{"formula": "AlN", "sg": "P6_3mc", "case": "Fe_Al at the (11-20) prismatic stacking fault, 1/2[1-101] shift, net charge 0 in units of the elementary charge", "xc": "PBEsol on r²SCAN geometries", "remark": "not checked against measurements", "E_seg at the site nearest the fault plane, negative for binding [eV]": -0.176}
{"formula": "CH2CHCHCH2 adsorbed on the Al-terminated θ-CuAl2(001) surface", "xc": "detailed balance with unit sticking on RPBE//rev-vdW-DF2", "remark": "the same calculation in rev-vdW-DF2 missed its lab check on binding energies", "desorption rate constant at 200 °C, log10(k/s⁻¹)": 9.3, "desorption rate constant at 300 °C, log10(k/s⁻¹)": 11.0, "desorption rate constant at 400 °C, log10(k/s⁻¹)": 12.1}
{"formula": "indium gallium oxide (amorphous, 1 In per 2 Ga)", "case": "In atom (neighbours O at 2.08, 2.14, 2.20, 2.30 and 2.57 Å; H at 1.77 Å; nearest metal Ga at 3.05 Å; 1.77 Å from the defect) at an O vacancy holding one H (charge -1; as H on metal; the missing O was bonded to 4 In; nearest metals In at 2.0 Å, In at 2.1 Å, In at 2.2 Å, In at 2.8 Å and Ga at 3.3 Å)", "xc": "HSE06 on r²SCAN geometries", "remark": "such values missed their lab check, which had only other elements; a learned potential made the glass; metals trap two of the electrons, and in HSE06 such forms are almost never as stable as charge +1", "¹¹⁵In quadrupolar coupling constant C_Q [MHz]": -316, "EFG asymmetry parameter η": 0.57}
{"formula": "indium gallium oxide (amorphous, 1 In per 1 Ga)", "case": "O atom (bonded to 1 In and 2 Ga at 1.88 to 2.14 Å), sample 2, generated by quenching, no defect introduced", "xc": "LAK on r²SCAN geometries", "remark": "such values missed their lab check; a learned potential made the glass", "¹⁷O quadrupole coupling C_Q (eQV_zz/h) [MHz]": 4.31}
{"formula": "methylated a-SiO2 (SiOCH model) with 2.8 Si-CH3 and 1.4 OH per nm²", "case": "TaCl5 adsorbed on a full inhibitor layer of (dimethylamino)trimethylsilane (bound by SiMe3(NMe2) + H* → SiC3H9* + C2H7N; 0.7 per nm²), surface cell area 1.45 nm²", "xc": "r²SCAN+rVV10", "remark": "not checked against measurements; one patch of a glass that a learned potential made; the slab may have a lower form", "molecular adsorption energy, E(surface + molecule) − E(surface) − E(molecule) [eV]": -0.52}
{"formula": "iPrOH adsorbed on amorphous InGaZnO4 with 6.9 OH per nm²", "case": "coverage 0.86 per nm², intact", "xc": "r²SCAN+rVV10", "remark": "not checked against measurements; one small patch, and a learned potential made the glass; the surface is metastable, as it has a lower form", "Ead (negative values indicate attraction to the surface) [eV]": -1.14}
{"formula": "one Re atom on a free-standing pristine TiS2 monolayer with the octahedral 1T structure", "xc": "RPBE on r²SCAN+rVV10 geometries", "remark": "not checked against measurements", "energy barrier for passing through the monolayer from its lowest-energy site [eV]": 1.66}
{"formula": "monoclinic ZrO2", "case": "Al_Zr, charge +1, spin 1, about C1 symmetry, nucleus: O with 3 Zr at 2.15 to 2.23 Å, 2.6 Å from the atom with the most spin", "xc": "hybrid DFT (HSE06)", "remark": "a lower, rearranged state exists", "¹⁷O HFC principal value Aii (lowest in magnitude) [MHz]": 34.8, "¹⁷O HFC principal value Aii (second largest in magnitude) [MHz]": 35.4, "¹⁷O principal hyperfine coupling constant (largest in magnitude) [MHz]": -145, "core contribution to the ¹⁷O Fermi contact term [MHz]": 51.6}
{"formula": "decomposition SiHCl* → SiH* + Cl* over Ni-terminated δ-Ni2Si(100), indexed with b < a < c", "xc": "rev-vdW-DF2", "remark": "this method missed its lab check", "activation energy (Ea) relative to the adsorbed reactant state [eV]": 0.24}
{"formula": "hydroxylated wurtzite ZnO(0001), with 5.6 bridging OH per nm², after adsorbing 5.5 HF per nm²", "case": "removal of one surface atom as ZnF2(g), 1.08 nm² cell", "xc": "rev-vdW-DF2//r²SCAN+rVV10", "remark": "not checked against measurements; a rebuilt layer, which a real surface needn't reach; an upper bound; the polar slab has an unscreened field", "removal energy of the most easily removed site found, with surface species providing any ligands [eV]": 3.82}
{"formula": "InN", "case": "Fe_In", "xc": "DD-RSH-CAM", "Fe–N nearest-neighbour bond length for charge 0 [Å]": 2.00, "displacement of Fe from the lattice site in charge state 0 [Å]": 0.01}
{"formula": "tetragonal (P42/nmc) HfO2:Tb with Tb at a cation-site fraction of 12.5% and compensating V_O at an O-site fraction of 3.12%", "case": "fully relaxed Hf28Tb4O62 supercell, one special quasi-random structure", "xc": "DFT (r2SCAN)", "remark": "the same calculation in r2SCAN+rVV10 missed its lab check; the tetragonal cell is distorted, and is tetragonal only on average; the cell is held, and may deform if free", "mean strain-clamped static permittivity, electronic plus ionic": 30.4, "smallest principal component of the clamped static dielectric tensor": 27.8, "intermediate principal component of the static permittivity tensor (clamped)": 28.6, "ε_max^S (static, largest principal value)": 34.9}
{"formula": "gallium zinc oxide (amorphous, 1 Ga per 5 Zn)", "case": "O atom (bonded to 4 Zn; 3.73 Å from the defect) at interstitial H (charge -1; as H on metal; nearest metals Zn at 1.6 Å, Zn at 2.7 Å, Zn at 2.8 Å, Zn at 3.0 Å and Zn at 3.2 Å)", "xc": "DFT (r2SCAN)", "remark": "not checked against measurements; a learned potential made the glass; usually not the lowest form at this charge; includes a lasting rearrangement of the glass; without the cell's charged background, about 0.2 eV higher per unit of positive charge; with the core hole its sign may differ", "initial-state oxygen 1s core-electron binding energy minus its mean value in the film without defects [eV]": 0.17, "initial-state O 1s core-level binding energy shift relative to the same atom in the defect-free structure [eV]": 0.12}
{"formula": "non-crystalline HfO2 with 6.7 surface OH groups per square nanometer", "case": "reaction Hf(NEtMe)4 → HfC12H32N4(H)* (in which the surface's O-H bond parts, with what it took from the surface in brackets; Hf(NEtMe)4 = tetrakis(ethylmethylamido)hafnium) at a full inhibitor layer of butylphosphonic acid (bound by BuPO3H2 + OH* → PC4H10O3* + H2O; 3.3 per nm²), A = 1.19 nm², P = 10 Pa", "xc": "transition-state theory on ωB97M-V//r²SCAN+rVV10", "remark": "not checked against measurements; an unconfirmed saddle; one patch of a glass that a learned potential made; with estimated vibrations", "log10 of the surface reaction rate constant relative to the adsorbed state, k in s⁻¹, T = 250 °C": -5.1}
{"formula": "Mo(110)/TiN(001)/Mo(110) stack (bcc Mo, 6 atomic planes of rocksalt TiN)", "case": "bottom-to-top order, 7:5:7 commensurate interface supercell (surface cells per layer), max. strain 2.6%, layer-to-layer twist of close-packed rows 9°, then 9°", "xc": "LAK + Landauer transport", "remark": "the same calculation in r2SCAN missed its lab check on sharp joins of pure metals; an idealized interface", "specific resistance [fΩ m²]": 1.54, "mean probability of electron backscattering at the interface [%]": 64.4, "Landauer conductance per unit area [×10¹⁵ S/m²]": 0.4173}
{"formula": "β-Si3N4(0001) surface with 6.0 NH2/nm² and 6.0 NH/nm²", "case": "reaction N-H* + Si(nPr)Cl3 → N-Si(nPr)Cl2* + HCl (first ligand exchange), 1.50 nm² supercell", "xc": "transition-state theory on ωB97M-V//r²SCAN+rVV10 with a CCSD(T) cluster correction", "remark": "r2SCAN+rVV10 missed its lab check on barriers", "log10 of the surface reaction rate constant in s⁻¹, starting from the adsorbed state, at 300 °C": 6.8, "log10 of the surface reaction rate constant in s⁻¹, starting from the adsorbed state, at 400 °C": 7.6}
{"formula": "acid dissociation [BiF2(H2O)5]⁺ ⇌ [BiF2(OH)(H2O)2] + 2 H2O + H⁺ in water", "xc": "LC-ωPBE-D3(BJ)/SMD//B3LYP-D4 with no outer waters and a literature proton hydration energy", "remark": "the same calculation in ωB97M-V/SMD missed its lab check; the method's mean absolute error on like measurements is 4.1 log units", "acid dissociation exponent at 25 °C": 0.1}
{"formula": "clean tungsten (110) surface", "case": "reaction Mo(NtBu)2(NMe2)2 → Mo(NtBu)2(NMe2)* + NMe2* (Mo(NtBu)2(NMe2)2 = bis(tert-butylimido)bis(dimethylamido)molybdenum) at a full inhibitor layer of butanethiol (bound by BuSH → C4H9* + S* + ½ H2; 2.7 per nm²), less one molecule per cell,, A = 1.48 nm², P = 10 Pa", "xc": "transition-state theory on optB88-vdW//r²SCAN+rVV10", "remark": "not checked against measurements; the product can fall back, so it assumes a further step that takes 1 s; with estimated vibrations", "log10(r_net / s⁻¹) per site at 150 °C, competing reactions neglected": -9.5, "log10(r_net / s⁻¹) per site at 250 °C, competing reactions neglected": -11.4, "log10(r_net / s⁻¹) per site at 350 °C, competing reactions neglected": -12.7}
{"formula": "second intermediate in the aqueous cleavage of the Si-F bond of Si(OH)3-F by water (helped by F⁻)", "case": "3 further explicit waters, etchant at 1 mol/L, associative path; at this point: adduct", "xc": "ωB97M-V/SMD//B3LYP-D4", "Wiberg bond index of the Si–F bond to the leaving group": 0.47, "partial charge on the central Si from IAO population analysis [e]": 1.91, "intrinsic atomic orbital (IAO) charge of the departing fluorine [e]": -0.67}
{"formula": "In-terminated InAs(001)/Al2O3 heterostructure", "case": "O atom (bonded to 2 Al at 1.72 to 1.74 Å with an angle of 126°; 5.6 Å into the amorphous Al2O3 from the interface) in a stack", "xc": "hybrid DFT (HSE06)", "remark": "one small model of the interface", "ground-state IAO charge of O [e]": -0.94}
{"formula": "monoclinic HfO2(010) between TiN(001) electrodes", "case": "O atom (bonded to 3 Hf at 2.07 to 2.16 Å; 2.0 Å from the defect's centre; 3.6 Å into the monoclinic HfO2(010) from the electrode's outer plane) at an O vacancy (2.0 Å into the monoclinic HfO2(010) from the electrode's outer plane) in a stack", "xc": "DFT (r2SCAN)", "remark": "one small model of the interface; the stack has a lower, rebuilt form", "ground-state Bader charge of O [e]": -1.34, "electron gain Δn at the core-hole site (bands within ~1 eV of EF)": 0.00}
{"formula": "dissociative attachment process e + ReO2F2 → O⁻ + ReOF2 in the gas phase", "xc": "PBE0-D3(BJ)//ωB97X-D3(BJ)", "remark": "not checked against measurements", "thermochemical onset at 0 K [eV]": 4.27}
{"formula": "the gas-phase dissociative ionization e⁻ + CBrI2 → CBrI⁺ + I + 2 e⁻", "xc": "r²SCAN-D4//ωB97X-D3(BJ)", "remark": "not checked against measurements", "thermochemical onset at 0 K [eV]": 10.16}
{"formula": "SiMe3F adsorbed on Si(100)-(2×1), with one OH and one H on each dimer, and every OH on the same side of the row", "case": "adsorbed without dissociation, 0.85/nm²", "xc": "r²SCAN+rVV10", "net Bader charge of the adsorbate [e]": 0.00, "change in vacuum level on adsorption [eV]": -0.36}